DFT results

tetragonal Zr$_5$Zn$_4$In (P4/mmm, No. 123) by r²SCAN -> cell volume per atom 19.1 A^3/atom
tetragonal SrPt$_2$Ge$_2$ (I4/mmm, No. 139) by r²SCAN -> cell volume per atom 19.9 A^3/atom